[v2-sregTM] ReFe2In in #225: magnetic moment per atom = 0.6 μB per atom
[r²SCAN] PbRuTeO6 in P312, -1% biaxial strain in the (0001) plane: magnetic moment per atom = 0.2 μB per atom
[AM05] eta-Mn3N2 in #139, under biaxial strain of +3% in the (001) plane, other dimensions fixed: magnetic moment per atom = 0.0 μB per atom
[HSE] TiAlO3 in #148: magnetic moment per atom = 0.2 μB per atom
[r²SCAN+rVV10] HfMo4Se10 in P-3m1, on the lattice of HfSn4Se10 (remark: doubtful: two programs disagree under rVV10): magnetic moment per atom = 0.5 μB per atom
[LDA (VWN)] Ni3Zn in Pm-3m: magnetic moment per atom = 0.3 μB per atom
[r²SCAN+rVV10] Ti3Rh2Ag in #123: magnetic moment per atom = 0.3 μB per atom
[rVV10] CsCoS2 in #71, under uniaxial strain of -3.6% in the [001] direction: magnetic moment per atom = 0.2 μB per atom
[r²SCAN] Hg4MnSe2Te3 in #44 (remark: not the ground state): magnetic moment per atom = 0.5 μB per atom
[LDA] ZrCoNi4 in #216, at 2.5 GPa: magnetic moment per atom = 0.4 μB per atom
[HSE] Er2CuAu in #225: magnetic moment per atom = 1.5 μB per atom
[GGA-PBEsol] Fe2CoPd in #12: magnetic moment per atom = 1.8 μB per atom
[PBEsol+SOC] Ba3NiO4 in #167: magnetic moment per atom = 0.2 μB per atom
[HSE] Cu2SnSiO6 in #25, applied [100]–[010] shear of +0.75% (remark: not the ground state): magnetic moment per atom = 0.2 μB per atom
[r²SCAN] CoGa2Se4 in #121, +1.5% biaxial strain parallel to (001): magnetic moment per atom = 0.0 μB per atom
[r²SCAN] MnC4 in #58, same cell size and shape as MnB4 (remark: doubtful): magnetic moment per atom = 0.4 μB per atom
[WC] LiFe2IO6 in #146: magnetic moment per atom = 0.0 μB per atom
[SCAN+rVV10] CaTiZnGa in F-43m: magnetic moment per atom = 0.3 μB per atom
[PBEsol+SOC] TiAl3-type VPd3: magnetic moment per atom = 0.1 μB per atom
[LDA] SnVS3Se in #156: magnetic moment per atom = 0.0 μB per atom
[GGA-PBEsol] Cd2MnS3 in #186, +2% biaxial strain parallel to (11-20) (remark: not the ground state): magnetic moment per atom = 0.8 μB per atom
[r²SCAN] Zr2Ti2CoIrSi4 in #21: magnetic moment per atom = 0.2 μB per atom
[RS-DDH] Rb2MnCl4Br2 in #139: magnetic moment per atom = 0.3 μB per atom
[GGA-PBEsol] Er2SbO2 in I4/mmm, on the lattice of La2SbO2: magnetic moment per atom = 1.1 μB per atom